Computed values

[r2SCAN+rVV10] β-Si3N4(0001) with 6.0 NH2 and 6.0 NH per nm², reaction N-SiH2(NHtBu)* + N → N-SiH(NHtBu)* + NH (hydrogen abstraction by a radical; following N-H* + SiH2(NHtBu)2 → N-SiH2(NHtBu)* + tBuNH2; the grafted Si is bonded to one NH of the surface), 1.50 nm² cell: ε_HOMO of the product slab relative to the vacuum level after removal of any volatile product = -4.03 eV, lowest unoccupied orbital energy of the slab on the vacuum scale after the step, once any gaseous product has left = -1.82 eV, reaction-induced change in the cell's outward surface dipole, with any gaseous byproduct removed, relative to the surface before the step = -0.03 e Å
[r2SCAN+rVV10] adsorbate-free amorphous Al2O3, etch step *OH + *OH → *O + H2O(g) (H2O forming from OH and a neighbouring OH; once the site has reacted with 2 HF), at a site with one O that starts bonded to H at 0.97, Al at 1.86 and Al at 1.87 Å, whose 0.97 Å bond breaks, 1.11 nm² cell (remark: one patch of a glass that a learned potential made; the initial surface may have a lower form): vacuum-referenced highest occupied eigenvalue of the slab prior to the step = -7.34 eV, slab conduction band minimum (CBM) including surface states, relative to vacuum, before reaction = -2.90 eV
[r2SCAN+rVV10] H-Ge(111) surface with each top Ge atom singly terminated, etch step (*Ge)GeH2F → *GeF + GeH2(g) (GeH2 leaving), 1.25 nm² slab model (remark: its k-points omit Γ, so the gap may be too wide): vacuum-referenced highest occupied eigenvalue of the slab prior to the step = -4.82 eV, slab conduction band minimum (CBM) including surface states, relative to vacuum, before reaction = -3.33 eV, position of the slab's highest occupied electronic level after the step and loss of any gaseous product (vacuum level set to zero) = -4.99 eV, lowest unoccupied orbital energy ε_LUMO of the slab relative to E_vac (post-step, any volatile product removed) = -3.51 eV
[r2SCAN+rVV10] SiO2 (amorphous, free surface OH: 1.4 nm⁻²), etch step (*O)2SiF2 + HF(g) → (*O)SiF3 + *OH (HF breaking the Si-O back bond; once the site has reacted with 1 HF), reacting Si: initial d(Si-F) = 1.58, 1.58 Å, d(Si-O) = 1.59, 1.61 Å, 1.59 Å bond broken, 1.45 nm² supercell (remark: one patch of a glass that a learned potential made; one site of one small amorphous model; the surface is metastable, as it has a lower form): vacuum-referenced highest occupied eigenvalue of the slab prior to the step = -8.19 eV, slab conduction band minimum (CBM) including surface states, relative to vacuum, before reaction = -2.19 eV